DFT results

crystal  symmetry  case  method  remark  result
pair of neutral He and Ag atoms in vacuum  -  lowest electronic state found, relative to the separated-atom limit  scalar-relativistic r2SCAN  not checked against measurements  interaction energy (0.3 Å apart) 829.3 eV; interaction energy (0.35 Å apart) 573.1 eV; interaction energy (0.4 Å apart) 402.7 eV; interaction energy (0.45 Å apart) 288.3 eV; interaction energy (0.5 Å apart) 210.4 eV; interaction energy (0.6 Å apart) 118.5 eV
diamond cubic Si  Fd-3m  N on Si's site next to Sn on Si's site, charge -1, atom: N with 3 Si at 1.83 to 1.84 Å, part of the defect  PBEsol ΔSCF on r2SCAN geometries  such values missed their lab check; one k-point can split like atoms by about 0.3 eV  core-level N 1s binding-energy shift (relative to N on Si's site at charge -1) -0.08 eV
NiSi  Pnma  randomly placed interstitial O atoms, 6.2 per 100 lattice sites  LDA on PBEsol geometries  a cell changed shape, which a film might not allow; not fully relaxed  density of states at the Fermi level 0.31 states/(eV atom)
Si–N bond cleavage in Si(NH$_{2}$)$_{3}$-NHBH$_{2}$ (a cluster model of SiBN) by OH⁻ in aqueous solution  -  extra explicit waters: 3, etchant: 1 M, mechanism: associative  LC-ωPBE-D3(BJ)/SMD//B3LYP-D4  this method missed its lab check; ωB97M-V's Si-N barriers are far below those from measured etch rates  Gibbs energy barrier at 25 °C (largest rise from the reactants or any minimum reached first) 78.2 kJ/mol; log10 of the Eyring rate per bond in s⁻¹ (25 °C, 1 mol/L of etchant) -0.9
W at the coincidence interface of Mo(110) with β-Si3N4(0001)  -  one solute atom per 1.05 nm², matched at 15:2 surface cells, rotated by 19.5°, Si3N4 strained by 3.6% and 1.5%  r²SCAN  this method missed its lab check; an idealized interface, with no sites tried inside the Si3N4; may not be fully relaxed; includes a transfer of charge that parted faces wouldn't have  Rice-Wang change in the work of separation per solute atom (negative if embrittling) (solute on the Si3N4 fracture surface) 1.91 eV; change in the work of separation per area (solute on the Si3N4 fracture surface) 0.29 J/m²
orthorhombic Al$_{2}$Ti  Cmmm, #65  missing aluminum atom, Al at 4j, with b > a  LAK + defect scattering theory  not checked against measurements  residual resistivity in the dilute limit (averaged over directions) 27.9 μΩ cm per at.%
clean α-Al$_{2}$O$_{3}$(0001)  -  reacted HCOOH (split into CHO2 (on Al) and H (on O)), surface concentration Γ = 0.73 nm⁻²  r2SCAN on r2SCAN+rVV10 geometries  other products may be lower  shift of the vacuum level by the adsorbate (relative to the adsorbate-free surface) 0.37 eV
reconstruction of the F-bearing fluorinated (10$\bar{1}$0) face of hexagonal wurtzite ZnO, after HF adsorption (3.0 molecules nm⁻²)  -  reaction HF(g) → HF(surface, split or whole), 1.34 nm^2 surface supercell  rev-vdW-DF2//r2SCAN+rVV10  not checked against measurements; a rebuilt layer, which a real surface needn't reach  mean reaction energy (from zero up to this coverage) -1.01 eV; mean reaction energy (from 1.5 per nm² up to this coverage) -0.84 eV
pair of neutral Fe and As atoms in vacuum  -  lowest-energy state found, separate α and β spatial orbitals  scalar-relativistic Hartree-Fock  unlike r2SCAN's  net number of unpaired spins (1.6 Å apart) 3; net number of unpaired spins (1.8 Å apart) 3; net number of unpaired spins (2 Å apart) 3
gaseous Al(iBu)3  -  name: triisobutylaluminium (TIBA)  ωB97X-D3(BJ)  -  zero-point energy 9.966 eV
bare Co(0001)  -  ordered monolayer of the phosphonic acid C11H25O3P (R-PO(OH)2 → RPO3H* + ½ H2, R = undecyl), 3.81 molecules per nm², 1 per cell  rev-vdW-DF2  this kind of calculation missed its lab check  monolayer thickness (from the uncoated surface's top atom to the molecules', not counting H) 11.8 Å
surface step Al(Me-amd)(C$_{2}$H$_{5}$)* → Al(C$_{2}$H$_{5}$)* + Me-amd* on the Al/Co-terminated CoAl(110) surface  -  Me-amd: N,N'-dimethylacetamidinate  optB88-vdW//rev-vdW-DF2  the same calculation in rev-vdW-DF2 missed its lab check  activation barrier from the adsorbed reactant 0.23 eV
tetragonal WSi$_{2}$  I4/mmm, #139  free-standing wire, 0.46 nm across and running along [100],, 4-atom W$_{2}$Si$_{2}$ repeat unit, axial transport at 300 K  PBEsol on rescaled r2SCAN geometries  not checked against measurements; the relaxation wasn't fully converged; functionals differ widely on its moments  ballistic conductance 3.96 G₀; ballistic conductance per cross-sectional area 1.84 ×10¹⁵ S/m²; ratio to the bulk's ballistic conductance per area 13.5; ratio to the bulk's conductivity (at the same constant relaxation time) 13.4
Si-site vacancy at the Si-terminated surface of the CuAl$_{2}$-type Ta$_{2}$Si(211) slab  -  bulk-terminated surface  RPBE + transition-state theory with r2SCAN vibrations  the same calculation in r2SCAN missed its lab check on pure metals' adatoms; its lowest form is Ta vacancy plus Ta on Si's site; another, rearranged cut of this plane is lower; this ideal face wouldn't be stable in equilibrium  log10 of the defect's own diffusion coefficient in cm²/s at 300 °C (along [-111]) -21.0; log10 of the surface mass-transport diffusivity δD in cm³/s at 100 °C (along [-111], stoichiometric crystal) -57.1; log10 of the surface mass-transport diffusivity δD in cm³/s at 300 °C (along [-111], stoichiometric crystal) -40.3; log10 of the surface mass-transport diffusivity δD in cm³/s at 400 °C (along [-111], stoichiometric crystal) -35.6
Mo(110) with 3.6 Cl per nm² on its terrace  -  etch step *MoOCl2 + *Cl → MoOCl3(g) (the Mo is an adatom, and takes Cl from the terrace), 1.12 nm² cell  RPBE//r2SCAN+rVV10  not checked against measurements; a higher saddle may lie on the way; the saddle may be that of another motion  activation barrier 0.87 eV
indium-doped wurtzite AlN (41.7% of cation sites)  -  cell and ions relaxed to zero stress, one Al$_{28}$In$_{20}$N$_{48}$ SQS cell, single ferroelectric domain  r2SCAN+rVV10  not checked against measurements  piezoelectric constant e33 1.29 C/m²; piezoelectric constant e31 -0.60 C/m²; piezoelectric constant e15 -0.40 C/m²; piezoelectric constant e31,f of a clamped film -1.02 C/m²
reaction [Ge(OH)$_{3}$(H$_{2}$O)$_{2}$]⁺ ⇌ [Ge(OH)$_{4}$] + H$_{2}$O + H⁺ in aqueous solution  -  -  PBE0-D3(BJ)/SMD//B3LYP-D4 with 12 explicit outer waters  the same calculation in ωB97M-V/SMD missed its lab check; the method's mean absolute error on like measurements is 2.2 log units  pKa at 25 °C -2.4
gaseous Se(OH)⁺  -  triplet, cation of: hydroxoselenium  PBE0-D3(BJ)//ωB97X-D3(BJ)  the singlet is spin-contaminated, so the true gap is probably about twice this  electronic energy of the singlet relative to the triplet 0.30 eV
wurtzite AlN with B on 8.33% of the cation sites  -  stress-free, one quasi-random Al44B4N48 cell, single domain  r²SCAN  the same calculation in r2SCAN+rVV10 missed its lab check  piezoelectric constant d33 4.4 pm/V; piezoelectric constant d31 -1.8 pm/V; piezoelectric constant d15 -1.7 pm/V; piezoelectric constant d33,f of a clamped film (along c) 3.38 pm/V
amorphous Ga-Zn-O with Ga:Zn = 1:1  -  O atom (neighbours Ga at 1.84 Å (which has 4 O), Ga at 1.86 Å (3 O), Zn at 2.02 Å (4 O); 3.1 Å from the defect) at an O vacancy (charge +1; the missing O was bonded to 2 Ga and 1 Zn; nearest metals Ga at 1.7 Å, Ga at 2.9 Å, Zn at 3.0 Å, Ga at 3.0 Å and Ga at 3.7 Å)  r²SCAN  not checked against measurements; a learned potential made the glass; this form is never the stable one in HSE06  isotropic ¹⁷O hyperfine coupling -74.6 MHz; principal ¹⁷O hyperfine value (smallest in size) -63.8 MHz; principal ¹⁷O hyperfine value (middle in size) -64.2 MHz; principal ¹⁷O hyperfine value (largest in size) -95.8 MHz
bare TiN (100) substrate  -  N atom (in C4H12NSi; bonded to 2 C and Si, and to Ti of the surface) of the adsorbed product of the step SiMe2(NMe2)2 → SiMe2(NMe2)* + NMe2*, surface concentration Γ = 0.86 nm⁻²  r2SCAN+rVV10  the product may have lower forms  bond length N-C 1.47 Å; bond length N-Si 1.89 Å; bond length N-Ti (to the surface) 2.32 Å; height above the adsorbate-free surface's top heavy atom 2.3 Å
aqueous cleavage of the Si-O bond of Si(CH=CH2)(OH)2-OSiH3 (a cluster model of a low-k film or a silane's monolayer) by OH⁻  -  extra explicit waters: 3, etchant: 1 M, mechanism: associative  PBE0-D3(BJ)/SMD//B3LYP-D4  this method missed its lab check  Gibbs energy of the reactant complex relative to the separated reactants (25 °C) -12.5 kJ/mol; Gibbs energy of the first transition state relative to the separated reactants (Si-O forms, 25 °C) 48.4 kJ/mol; Gibbs energy of the intermediate relative to the separated reactants (adduct, 25 °C) 26.4 kJ/mol; Gibbs energy of the second transition state relative to the separated reactants (Si-O breaks, 25 °C) 37.1 kJ/mol; Gibbs energy of the product complex relative to the separated reactants (25 °C) -13.2 kJ/mol
beryllium-doped wurtzite ZnO (25% of cation sites)  -  (0001)-oriented film at 0% biaxial strain, single Zn$_{36}$Be$_{12}$O$_{48}$ special quasirandom structure, monodomain  r2SCAN+rVV10  this method missed its lab check  piezoelectric constant d33,f of a clamped film (along its normal) 4.47 pm/V
wurtzite ZnO with La on 4.17% of the cation sites and compensating vacancies on 2.08% of the cation sites  -  stress-free, one quasi-random Zn45La2O48 cell, single domain  r2SCAN+rVV10  not checked against measurements  piezoelectric constant e33 1.45 C/m²; piezoelectric constant e31 -0.52 C/m²; piezoelectric constant e15 -0.44 C/m²; piezoelectric constant e31,f of a clamped film -1.24 C/m²
rhombohedral Pb$_{2}$ZrTiO$_{6}$  R3m, #160  substitutional tin impurity at the lead site, at the 3a Wyckoff position with 9 O nearest neighbours, average distance 2.77 Å  G0W0 from r2SCAN + r2SCAN relaxation energies  the host's gap is unsure; not converged with the cell's size; not checked against measurements  transition level above valence band (+2/0) 1.38 eV
layered hexagonal (held flat) GaN with Mg on 16.7% of the cation sites and Ti on 16.7% of the cation sites  -  stress-free, one quasi-random Ga32Mg8Ti8N48 cell  r2SCAN+rVV10  -  volume per cation site 22.29 Å³; c/a ratio 1.332
alpha-quartz SiO2  P3221  Be on Si's site, net spin 1 μB at charge +1 and 0 μB at charge 0  HISS  the same atoms are lower as another defect; the spin is unsure; this method missed its lab check  transition level above valence band (+1/0) 1.18 eV; transition level below conduction band (+1/0) 7.79 eV
rhombohedral LaAlO3  R-3c  interstitial H, charge +1  r²SCAN  -  Bader charge of O (one atom 2.6 Å from the defect's centre) -1.56 e; Bader charge of O (one atom 2.7 Å from the defect's centre) -1.56 e; Bader charge of O (one atom 2.9 Å from the defect's centre) -1.56 e; Bader charge of O (one atom 3.0 Å from the defect's centre) -1.56 e; Bader charge of O (mean over 2 atoms 3.2 Å from the defect's centre) -1.56 e; Bader charge of La (mean over 2 atoms 3.3 Å from the defect's centre) 2.17 e
bare MgO (100) substrate  -  N atom (bonded to H and 2 C, and to Mg of the surface) of intact adsorbed HNMe2, surface concentration Γ = 0.71 nm⁻²  PBEsol ΔSCF on r2SCAN+rVV10 geometries  -  core-level N 1s binding energy (from the vacuum level of the adsorbate-free surface, calibrated to one measured line) 404.79 eV
Re(0001) bearing 3.8 terrace Br per nm²  -  etch step *ReBr2 + *Br → ReBr3(g) (the Re is an adatom, and takes Br from the terrace), 1.05 nm^2 surface supercell  r2SCAN+rVV10  other bonds change too  zero-point correction to the activation barrier -0.02 eV
single H atom inserted into amorphous Pd$_{80}$Si$_{20}$  -  one simulation box, energy maximum along the lowest-barrier percolating route, surrounded by Pd at 1.70, 1.70 and 1.70 Å, before zero-point correction  r²SCAN  this method missed its lab check on diffusion barriers; for H in metallic glasses such barriers are mostly above the measured ones; a learned potential made the glass  activation energy of permeation (per atom, from H2 gas) 0.19 eV; activation energy of diffusion 0.30 eV
InGaZnO$_{4}$ in the amorphous state  -  O atom (bonded to 2 In, 1 Ga and 1 Zn; 3.61 Å from the defect) at interstitial H (charge -1; as a hydroxyl; nearest metals Zn at 2.3 Å, Ga at 2.3 Å, In at 2.6 Å, Ga at 2.7 Å and Ga at 3.2 Å)  LAK on r2SCAN geometries  such values missed their lab check; a learned potential made the glass; it may ionize in a larger cell; metals trap two of the electrons, and in HSE06 such forms are almost never as stable as charge +1; includes a lasting rearrangement of the glass  quadrupole coupling C_Q of ¹⁷O -2.26 MHz